Simulation summary

Calculations on C on the O site (C_O) in quartz (SiO2) in P3221, no. 154 (spin state with total moment 1 μB for defect charge +1 and 2 μB for defect charge 0, metastable form of the defect at charge 0) with HISS (remark: one charge is never the lowest (negative U); this method missed its lab check) yield a charge-state transition level (+1/0) referenced to the VBM of 5.63 eV and a charge-state transition level (+1/0) under the CBM of 3.35 eV.
With rev-vdW-DF2, we obtain for isolated Cr atom on a suspended pristine 1H-NbS2 monolayer (saddle-point geometry for through-sheet diffusion) an absolute out-of-plane displacement from the sheet mid-plane of 0.00 Å, a Bader effective charge of Cr, positive for electron loss of 0.87 e, a nearest-neighbour Cr–S distance of 2.21 Å, a nearest-neighbour Cr–Nb distance of 2.58 Å and a sheet distortion energy (E_dist) of 4.00 eV.
With r2SCAN, we obtain for cubic TiSrO3 in Pm-3m, no. 221 (cubic perovskite structure, in tension along [111], other stresses relaxed) (remark: in r2SCAN the structure is unstable, or nearly so, even before it's strained; run without spin, though a magnetic state lies lower at the highest stress) a lateral strain in the [1-10] direction at 45% elongation of -5.3 %, a lateral strain in the [1-10] direction at 47.5% elongation of -5.4 %, a lateral strain in the [1-10] direction at 50% elongation of -5.6 %, a lateral strain in the [1-10] direction at 52.5% elongation of -5.8 % and a lateral strain in the [1-10] direction at 55% elongation of -6.0 %.
Calculations on the H interstitial at Si3N4/polar Al0.25Ga0.75N interfaces (1.7 Å into the amorphous Si3N4 from interface 1, the metal face, (0001), of Al0.25Ga0.75N against Si3N4, bonded to 1 N at charge +1, bonded to 1 Ga at charge -1) with HSE06 (remark: one site in one model; the H stays a proton, with its electrons on the stack's own atoms) yield a M_tot (spin) for charge state 0 of 1 μ_B, a nearest-neighbour distance of the H atom (H–N), q = 0 of 1.02 Å, a Q(H) from IAO analysis, charge state 0 of 0.28 e and a peak single-atom spin from Hirshfeld population analysis, on Si, in the 0 charge state of 0.44 μ_B.
With rev-vdW-DF2, we obtain for CH2OH on O-precovered Ru(0001) (3.9 O/nm²) (surface cell area 1.02 nm²) a nearest-neighbour C_ads–Ru_surf distance of 2.15 Å, a nearest-neighbour O_ads–Ru_surf distance of 2.25 Å, a r_max(C–H), adsorbate-internal bonds of 1.11 Å, an intramolecular C–O bond length of the adsorbed species of 1.46 Å and an intramolecular O–H bond length of the adsorbed species of 0.98 Å.
With ωB97M-V//PBE0-D3(BJ), we obtain for the gas-phase reaction Al(N(CH3)2)2(EtCp) → Al(N(CH3)2)(EtCp) + N(CH3)2 (remark: not checked against measurements) a reaction enthalpy at 298 K of 367.9 kJ/mol.
With PBE0-D3(BJ)/SMD//B3LYP-D4, we obtain for the aqueous cleavage of the Si-O bond of Si(CH3)(OH)2-OSi(OH)3 (a cluster model of a low-k organosilicate) by OH⁻ (3 further explicit waters, etchant at 1 mol/L, associative path) (remark: this method missed its lab check) a Gibbs free energy barrier at 25 °C (largest rise from the reactants or any preceding minimum) of 65.5 kJ/mol and a base-10 logarithm of the per-bond Eyring rate in s⁻¹ at 25 °C and an etchant concentration of 1 mol L⁻¹ of 1.3.
Calculations on the reaction MoCl5 → MoCl4* + Cl* at a full inhibitor layer of butanethiol (bound by BuSH → C4H9S* + ½ H2; 5.6 per nm²), less one molecule per cell, on clean (100) surface of TiN (lateral cell area 1.78 nm², under 10 Pa of gas) with transition-state theory on optB88-vdW//r2SCAN+rVV10 (remark: not checked against measurements; from a constrained structure, not a true saddle; other bonds change too; the adsorbed precursor is ionized, so this holds only at about one per cell; the inhibitors move aside, over an unknown barrier; the reference layer relaxed to a lower form; the top may be a constrained point on the way into the layer; with estimated vibrations) yield a decadic logarithm of the rate coefficient in s⁻¹ for reaction out of the adsorbed state at 400 °C of 1.7.